Simulation summary

Calculations on Cu2MnPtS4 (space group Fmm2) with GGA-PBEsol yield a net spin moment of 0.20 μB per atom.
Calculations on the tetragonal FeNi2(100) surface (space group I4/mmm) (thickness t = 6.3 Å) with GGA-PBE yield a net spin moment of 1.41 μB per atom.
Calculations on a thin (111)-oriented layer of Au (gold) (thickness of about 7 Å, with substitution of the outermost Au by Fe) with GGA-PBEsol yield a net spin moment of 2.02 μB per atom.
With GGA-PBEsol, we obtain for the (111) surface of Be3Mn (space group Pm-3m) (7.4 Å film) a net spin moment of 0.01 μB per atom.